Computed values

| Compound | Symmetry | System | Theory | Remark | Result |
|---|---|---|---|---|---|
| Cl on the Si site at the Si-terminated CoSi₂(111)/Si-terminated 3C-SiC(111) coincidence interface | - | Γ = 1/1.10 atoms/nm², 9:13 interface supercell, twisted by 13.9°, SiC lattice strained 1.5% and 1.5% | GGA-PBEsol | the same calculation in r2SCAN missed its lab check; an idealized interface, with no sites tried inside the SiC | change in Griffith work of interfacial separation per solute atom (Rice-Wang, negative if embrittling), solute on the CoSi₂ fracture surface -1.76 eV |
| single Cr atom on a freestanding h-BN sheet, one layer thick, with one N atom removed | - | landing site when arriving from above | r²SCAN+rVV10 | this method missed its lab check | height above the mid-plane of the sheet 1.61 Å |
| the reaction cyclo[CH(O)CH2CH2CHCHCH]* + O* → cyclo[CH(O)CH2CHCHCHCH]* + OH* on Ru(10-15) | - | - | harmonic transition-state theory on rev-vdW-DF2 | this method missed its lab check on barriers | base-10 logarithm of the per-site forward rate constant in s⁻¹ at 200 °C and unit coverages -0.3; base-10 logarithm of the per-site forward rate constant in s⁻¹ at 300 °C and unit coverages 2.1; base-10 logarithm of the per-site forward rate constant in s⁻¹ at 400 °C and unit coverages 3.7; 300 °C reverse rate constant per site at unit coverages, log10(k/s⁻¹) 0.8 |
| F on O's site in amorphous In-Ga oxide (In:Ga = 1:1) | - | at an O site originally bonded to Ga at 1.85 Å, Ga at 1.88 Å, Ga at 2.04 Å, Fermi level at the conduction band minimum, against ½F2 and ½O2 | HSE06 (relaxed in HSE06) | a learned potential made the glass; not checked against measurements; one site in one model; includes a lasting rearrangement of the glass | formation energy in charge state +1 -0.69 eV |
| amorphous Si₃N₄ with surface densities of 4.3 NH₂ and 4.3 NH per nm² | - | tetrakis(dimethylamido)hafnium adsorbed on a full inhibitor layer of pivalic acid (bound by tBuCOOH + NH2* → C5H9O2* + NH3; 3.4 per nm²), less one molecule per cell,, 1.16 nm² supercell | transition-state theory on r²SCAN+rVV10 | not checked against measurements; one patch of a glass that a learned potential made; the slab has a lower form; with estimated vibrations | Arrhenius activation energy Ea,des for desorption of the intact molecule, T = 250 °C 0.65 eV; log10 of the pre-exponential factor for molecular desorption in s⁻¹ at 250 °C 19.1; decadic logarithm of the molecular desorption rate constant in s⁻¹ at 150 °C 11.4; decadic logarithm of the molecular desorption rate constant in s⁻¹ at 250 °C 12.9 |
| bcc Mo(110) / 4 atomic planes of hcp Ti(0001) / fcc Cu(111) junction | - | lowest layer named first, shared in-plane supercell holding 10:9:12 surface cells, peak strain 1.9%, angle between close-packed rows across the lower interface 0°, across the upper 29° | r²SCAN | an idealized interface | interfacial separation between Ti and the underlying Mo 2.29 Å; closest Mo–Ti contact between the titanium layer and the molybdenum below it 2.66 Å |
| unsaturated bond on a Si atom bonded to three C atoms, close to the interface of SiO₂ on 4H-SiC(11̄00) | - | 0.3 Å into the 4H-SiC from interface 2, total charge 0, reaction: Si• + H2 → Si-H + H | r²SCAN | one path at one site in one model; the end was held apart, and is no minimum; the same calculation in HSE06 missed its lab check | reaction energy, ΔE 0.75 eV |
| tetragonal (P42/nmc) ZrO2 with Sn on 37.5% of the cation sites | - | stress-free, one quasi-random Zr20Sn12O64 cell | GGA-PBEsol | not checked against measurements | shortest axis of the pseudocubic unit cell 5.070 Å; intermediate pseudocubic lattice parameter 5.079 Å; longest pseudocubic lattice constant 5.324 Å |
| carbon-depositing step CCHCHC* → CHCHC* + C* on the (111) face of rhodium | - | - | RPBE//rev-vdW-DF2 | not checked against measurements | reaction energy E_rxn, non-interacting separate adsorbates 0.59 eV |
| p(2×2)-reconstructed clean Si(100) with buckled dimers | - | recoil ejection of Si from the surface, kick along the outward normal to the Si atom, which has 4 Si-Si bonds to the surface and lies 1.46 Å below the highest atom, 1.18 nm² cell at 0 K, one trajectory after a recoil of 10.49 eV | r²SCAN molecular dynamics | - | restoring force on Si at 58.78 fs 1.76 eV/Å; restoring force on Si at 72.53 fs 1.36 eV/Å; restoring force on Si at 89.35 fs 0.88 eV/Å; restoring force on Si at 109.74 fs 0.40 eV/Å |
| cubic wolfram (W) | Im3̄m, no. 229 | tensile loading in the [221] direction, uniaxial stress state | RPBE | the same calculation in r2SCAN missed its lab check | ideal strength in tension (first peak of the true stress vs. strain curve) 39.4 GPa |
| self-trapped holes (a peroxide at charge +2) in amorphous In-Ga-Zn oxide (In:Ga:Zn = 5:1:3) | - | on atoms within a few Å of an O site at the top of the valence band, originally bonded to Zn at 1.90 Å, Zn at 1.94 Å, Zn at 1.95 Å, In at 2.64 Å, Fermi level at the conduction band minimum, against the perfect film | HSE | a learned potential made the glass; not checked against measurements, and a related check on crystals missed; one site in one model | formation energy in charge state +2 2.17 eV |
| wurtzite Al0.75Sc0.25N with Lu on 8.33% of the cation sites | - | stress-free, one quasi-random Al32Sc12Lu4N48 cell, single domain | r²SCAN | not checked against measurements | piezoelectric coefficient e33 2.32 C/m²; piezoelectric coefficient e31 -0.71 C/m²; piezoelectric coefficient e15 -0.25 C/m²; clamped-film piezoelectric coefficient e31,f -2.04 C/m² |
| monoclinic gallia | - | aluminum in an interstitial position (Alᵢ), μi = μi(pure element) for every species | HSE | a lower state may be missing; not checked against measurements | E_form (EF at midgap) -3.00 eV; stable charge state q at midgap EF 3 e; E_f(q = +3, EF = E_VBM) -9.34 eV |
| cerium-doped HfO₂, monoclinic P21/c polymorph, 6.25% cation-site doping | - | lattice-matched to the polar phase's (111) plane under -1% biaxial strain, own minimum-energy orientation, cation disorder from a single Hf₃₀Ce₂O₆₄ SQS | GGA-PBEsol | not checked against measurements; the monoclinic phase is strongly distorted | ⟨ε^S⟩, static relative permittivity 25.9; static out-of-plane κ at fixed strain, long axis ≈55° and twofold axis ≈55° from the film normal, normal within its acute angle 23.8; ε∞ (mean) 5.11; lowest principal clamped static permittivity ε^S 17.0; intermediate principal value of the clamped static dielectric tensor 23.7; ε_max^S (static, largest principal value) 37.1 |
| low-density a-InGaZnO₄ model with ρ = 4.75 g·cm⁻³ | - | In atom (bonded to 4 O; 2.56 Å from the defect) at interstitial H (charge -1; as a hydroxyl; nearest metals Zn at 2.3 Å, In at 2.6 Å, In at 2.7 Å, In at 2.8 Å and Ga at 2.9 Å) | r²SCAN | such values missed their lab check, which had only other elements; a learned potential made the glass; metals trap two of the electrons, and in HSE06 such forms are almost never as stable as charge +1; includes a lasting rearrangement of the glass; the sign means little, as η is near 1 | ¹¹⁵In C_Q -306 MHz; quadrupolar asymmetry parameter ηQ 0.95 |
| methylated amorphous SiO2 (a model of SiOCH), with 2.8 Si-CH3 and 1.4 OH per nm² | - | reaction O-H* + AlCl3 → O-AlCl2* + HCl at a full inhibitor layer of (dimethylamino)trimethylsilane (bound by SiMe3(NMe2) + H* → SiC3H9* + C2H7N; 0.7 per nm²), 1.45 nm² cell, gas at 10 Pa | transition-state theory on r²SCAN+rVV10 | not checked against measurements; from a constrained structure, not a true saddle; one patch of a glass that a learned potential made; the slab may have a lower form; with estimated vibrations | lg(A/s⁻¹) for the forward reaction of the adsorbed reactant, T = 250 °C 13.8; lg(k/s⁻¹) for the reaction starting from the adsorbed state, 250 °C -3.1 |
| a-HfO₂ (6.7 OH/nm²) | - | reaction Ru(chd)(CO)3 → Ru(chd)(CO)2* + CO (Ru(chd)(CO)3 = tricarbonyl(1,3-cyclohexadiene)ruthenium), 1.19 nm² supercell | rev-vdW-DF2//r²SCAN+rVV10 | r2SCAN+rVV10 missed its lab check on barriers; one patch of a glass that a learned potential made | transition-state energy relative to the adsorbed state 1.44 eV; transition-state energy relative to the separated reactants 0.60 eV |
| bare anatase TiO2(101) | - | recoil ejection of O from the surface, 10.32 eV O recoil perpendicular to and away from the surface, site 0.64 Å below the outermost atom, 3 O–Ti surface bonds, cell area 1.16 nm², 0 K, one run | r²SCAN molecular dynamics | - | restoring force on O at 4.89 fs 3.44 eV/Å; restoring force on O at 10.25 fs 5.60 eV/Å; restoring force on O at 15.62 fs 5.50 eV/Å; restoring force on O at 23.82 fs 2.25 eV/Å; restoring force on O at 33.96 fs 1.57 eV/Å; restoring force on O at 44.33 fs 0.92 eV/Å |
| B-tantalum(V) oxide | - | substitutional selenium impurity at the oxygen site (Se_O), 8f Wyckoff site, 2 Ta neighbours at a mean 1.92 Å, elemental reservoirs | HSE | not checked against measurements | E_form (EF at midgap) 4.27 eV; stable charge state q at midgap EF 4 e; E_f(q = +4, EF = E_VBM) -5.25 eV; E_f(q = +2, EF = E_VBM) 0.19 eV; E_f(q = 0, EF = E_VBM) 5.82 eV |
| single K atom on freestanding pristine monolayer TiS₂ in the 1T phase | - | - | rev-vdW-DF2 on r²SCAN+rVV10 geometries | the same calculation in r2SCAN+rVV10 missed its lab check | binding strength at the deepest site, measured from the isolated atom (positive if bound) 3.21 eV; saddle-point energy for passing through, measured from the free-atom limit 2.61 eV |
| wurtzite Zn0.67Mg0.33O with Se on 2.08% of the anion sites | - | stress-free, one quasi-random Zn32Mg16O47Se cell | r²SCAN+rVV10 | not checked against measurements | piezoelectrically stiffened longitudinal sound velocity along the c axis 6.75 km/s |
| In2O3 (Ia-3) with Sb on 3.12% of the In sites (9.5×10²⁰ cm⁻³) | - | periodic array of neutral dopants, site beside 6 O, at the undoped r2SCAN lattice, site symmetry -3, no spin-orbit coupling | r²SCAN | the same calculation in HSE06 missed its lab check; another form is close in energy, and other methods may prefer it | calculated doping-induced change in the separation of the host-like conduction and valence band edges -0.159 eV |
| gaseous MoFCl4⁻ | - | triplet, anion of: tetrachlorofluoromolybdenum | ωB97X-D3(BJ) | - | Hirshfeld charge of the molybdenum atom 0.57 e; Hirshfeld charge of the fluorine atom -0.27 e; least positive Hirshfeld partial charge among the chlorine atoms -0.40 e; most positive Hirshfeld charge on a single Cl atom -0.25 e; spin population (Hirshfeld) of the molybdenum atom 1.63; spin population (Hirshfeld) of the fluorine atom 0.05 |
| gas-phase reaction ZrF(NMe2)3 → ZrF(NMe2)2 + NMe2 | - | - | r²SCAN-D4//PBE0-D3(BJ) | not checked against measurements | reaction enthalpy for bond cleavage at 298 K 341.6 kJ mol⁻¹ |
| gas-phase reaction GeH3Ph → GeH2 + C6H6 | - | - | r²SCAN-D4//PBE0-D3(BJ) | not checked against measurements | heat of reaction at 298 K (ΔH, negative if exothermic) 148.0 kJ mol⁻¹ |
| the aqueous cleavage of the Si-Si bond of Si(OH)-Si across the dimer of a nine-atom cage cut from Si(100) and capped with H (a cluster model of silicon) by OH⁻ | - | 3 further explicit waters, etchant at 1 mol/L, direct path with no adduct | LC-ωPBE-D3(BJ)/SMD//B3LYP-D4 | this method missed its lab check | ΔGRC relative to isolated reactants (T = 25 °C) -15.1 kJ mol⁻¹; free energy ΔG at 25 °C of the first activated complex, in which Si-O forms as Si-Si breaks, taking the separated reactants as zero 54.8 kJ mol⁻¹; Gibbs free energy change from the separated reactants to the bond-cleaved intermediate bearing a new group on the central atom at 25 °C -12.1 kJ mol⁻¹; G(TS2) − G(separated reactants) for H transfer at 25 °C -2.8 kJ mol⁻¹; ΔGPC relative to isolated reactants (T = 25 °C) -80.4 kJ mol⁻¹ |
| an isolated pair of neutral Br and Mo atoms | - | lowest electronic state found, spin-unrestricted | scalar-relativistic r²SCAN | - | expectation value of S² at a separation of 0.7 Å 0.76; expectation value of S² at a separation of 0.8 Å 3.76; expectation value of S² at a separation of 0.9 Å 3.76; expectation value of S² at a separation of 1 Å 3.76; expectation value of S² at a separation of 1.1 Å 0.75; expectation value of S² at a separation of 1.2 Å 0.75 |
| the intermediate in the aqueous cleavage of the Si-O bond of Si(OH)3-OSi(OH)3 (a cluster model of SiO2) by HF2⁻ | - | 6 further explicit waters, etchant at 1 mol/L, associative path; at this point: adduct | ωB97M-V/SMD//B3LYP-D4 | - | Si-O WBO (bond to leaving group) 0.56; intrinsic atomic orbital (IAO) charge on the Si center 1.91 e; IAO charge on the leaving O -1.05 e; Si-F WBO (newly formed bond) 0.47 |
| gas-phase ion-pair formation e⁻ + SnEt → Sn⁻ + C2H5⁺ + e⁻ | - | - | ωB97M-V//ωB97X-D3(BJ) | not checked against measurements | thermochemical threshold Eth(0 K) 8.92 eV |
| orthorhombic titanium monosilicide (TiSi) | Pnma, no. 62 | substitutional cobalt impurity at the silicon site (Co_Si) | RPBE | not checked against measurements; it's magnetic in only some functionals | formation energy relative to the most stable Co site in the extreme Ti-rich limit, where a native defect has zero formation energy 0.00 eV; formation energy relative to the most stable Co site in the extreme Si-rich limit, where a native defect has zero formation energy 2.58 eV; relative formation energy of Co (most stable site = 0) at chemical potentials midway between the two limits 0.00 eV |
| oxygen-vacancy–sulfur complex near the amorphous SiO₂/amorphous InGaZnO₄ interface (model no. 2) | - | within non-crystalline InGaZnO₄, 6.6 Å from interface no. 1 | HSE | one site in one model | total spin magnetic moment (q = +1) 1 μ_B; shortest interatomic distance from the S atom to a bonded neighbour, Ga, charge state +1 2.3 Å; partial charge of the sulfur atom from intrinsic atomic orbitals, charge state +1 -0.13 e; maximum Hirshfeld spin moment on a single atom (O), charge state +1 0.43 μ_B |